Simulation summary

Crystal	Space group	Method	Remark	Magnetic moment [Bohr magnetons per atom]
Co3Ni	Pm-3m	r²SCAN+rVV10	-	1.56
monoclinic Cu1 Ir1 Y2	P2_1/m, No. 11	DFT-r2SCAN	-	0.00
rhombohedral Ba1 O2 Tl2	R-3m, No. 166	DFT-r2SCAN	-	0.00
tetragonal As4 Nb5 Pd4	I4/m, No. 87	DFT-PBEsol	-	0.00
trigonal Ba1 Ca2 O8 Si2 Sr1	P-3, No. 147	DFT-r2SCAN	-	0.00
hexagonal N6 Nb5	P6_3/mcm, No. 193	DFT-r2SCAN	-	0.00
AgSnF6	P-1	DFT-r2SCAN	-	0.00
monoclinic Mg2 Pd5	C2/m, No. 12	DFT-r2SCAN	-	0.00
cubic B3 Co10 Os1	Fm-3m, No. 225	DFT-r2SCAN	-	0.94
monoclinic Ba2 Cr2 O13 Ti4	C2/m, No. 12	r²SCAN+U	-	0.00
hexagonal Nb1 S2 Sn1	P6_3/mmc, No. 194	DFT-r2SCAN	-	0.00
hexagonal Lu1 Ni5	P6/mmm, No. 191	DFT-r2SCAN	-	0.33
orthorhombic In5 Ni1	Pmma, No. 51	DFT-r2SCAN	-	0.00
trigonal C3 Hf2 Ti1	P-3m1, No. 164	DFT-r2SCAN	-	0.00
cubic gadolinium ruthenate	Fd-3m, No. 227	DFT-r2SCAN	the magnetic order is undecided	0.00
MgRh8Sn2	Immm	DFT-r2SCAN	-	0.00
NiAs-type IrSn	-	DFT-r2SCAN	-	0.00
orthorhombic Ba3 Ga4	Immm, No. 71	DFT-r2SCAN	the magnetic order is undecided	0.04
Ba3Al2N4	Pnna	DFT-r2SCAN	-	0.00
triclinic MgZr(PO4)2·4H2O	P-1, No. 2	r²SCAN+rVV10	-	0.00
tetragonal N2 Ni1 Zr2	I4/mmm, No. 139	DFT-r2SCAN	-	0.00
CdZn4S5	P3m1	DFT-r2SCAN	-	0.00
orthorhombic B1 Be1 Fe1	Pnma, No. 62	DFT-r2SCAN	-	0.00
orthorhombic S1 Y2 Zn1	Cmcm, No. 63	DFT-r2SCAN	-	0.00